Computed values

hydroxylated (101) face of α-cristobalite SiO₂ with 4.9 OH nm⁻² present as single silanols, band of the Si-I stretch of I bonded to Si (mixed with the skeletal bend at SiH2 bonded to I and O; one mode per cell) at the reacting site after the step O-H* + SiH2I2 → O-SiH2I* + HI, lateral cell size 1.6 nm²; rev-vdW-DF2 (remark: such values missed their lab check in r2SCAN+rVV10; the product may have lower forms; less sure, as it couples to atoms that were held); ν̃_harm 340 1/cm
diamond cubic Si in Fd3̄m, defect pair of a H interstitial and a lattice vacancy, charge 0, Cs symmetry, local vibrational mode: the 2nd highest of 3, a bend or wag of H across its bond to Si; PBEsol at r2SCAN's lattice; harmonic wavenumber for a supercell of 64 lattice sites with single-k-point sampling 560 1/cm